Calculated properties

Formula, Space group, System, Functional, Result, experimental value
cubic Ca₄SiIBr₃, P4̄3m, -, PET-OMAD-S (machine-learned potential), elastic constant C11 46.20 GPa; elastic constant C12 16.80 GPa; elastic constant C44 -0.39 GPa; largest normal-mode wavenumber at the simulation cell's Brillouin-zone center 253.4 cm-1, -
SnO₂ (tin dioxide), -, "slab model of the (001) surface, ~8 Å thick", PBE0@PBE, calculated lowest direct bandgap 2.884 eV, -
orthorhombic SbNbO₄, Pna2₁, "Sn incorporated on the Sb sublattice (SnSb), 25% Sn-doped", MS2, calculated widest DOS gap near the Fermi level EF 1.214 eV; calculated energy of the lowest unoccupied state relative to the highest occupied state 0.418 eV, undoped SbNbO4 (Pna21): band gap 3.12 eV (powder)
SnGe, P3m1, "(11-20) surface, 4.3 Å film, hydrogen-capped", PBEsol, ionization energy 4.94 eV, -